- As2Se3 glass, one CO molecule: rev-vdW-DF2 on r²SCAN+rVV10 geometries (remark: not checked against measurements; a learned potential made the glass) solution energy E_sol at the lowest-energy site (gas-phase reference, negative = bound, median over 5 simulation cells) -0.13 eV